- low-density amorphous InGaZnO<sub>4</sub> (4.75 g/cm³), Ga atom (bonded to 4 O at 1.81 to 1.91 Å), no defects, quench #3: r²SCAN with semicore states (remark: such values missed their lab check; a learned potential made the glass) ⁷¹Ga QCC (C_Q) 25.5 MHz